formula & space group & theory & magnetic moment [μB per atom] \\
\hline
ZnNbF6 & C2/m & r2SCAN & 0.12 \\
Ca$_2$Eu$_2$BiAsO & I4mm & r²SCAN+rVV10 & 2.00 \\
Rb3AgF7 & P4/mbm & r2SCAN & 0.00 \\
LaMnPoO6 & C2/c & r²SCAN+U & 0.00 \\
Ba-Mg-Ni compound BaMg$_2$Ni$_9$ & R-3m & r2SCAN & 0.31 \\
Ca-La compound CaLa$_3$ & R-3m & r2SCAN & 0.00 \\
FrAm(SO$_4$)$_2$ & P-1 & r2SCAN & 0.50 \\
thallium uranium zirconium sulfide Tl$_3$U$_3$ZrS$_8$ & R-3m & r²SCAN+rVV10 & 0.60 \\
PuBrF6 & C2/m & r²SCAN+rVV10 & 0.00 \\
C$_{11}$H$_{13}$Br$_2$N$_3$Ni & P-1 & r²SCAN+rVV10 & 0.00 \\
Cr-Ir compound CrIr & Pnma & r2SCAN & 0.00 \\
Y-Zn-Ga compound Y$_5$Zn$_2$Ga & I4/mcm & r2SCAN & 0.05 \\
magnesium iron phosphide MgFe$_6$P$_4$ & P-6m2 & r2SCAN & 0.53 \\
NbVCrFe & F-43m & r2SCAN & 0.27 \\
Cr-Pd-Pt compound CrPd$_4$Pt & Pmmm & r2SCAN & 0.00 \\
Y-Ti-Pt-Al compound Y$_2$TiPt$_4$Al$_3$ & P-4m2 & r2SCAN & 0.00 \\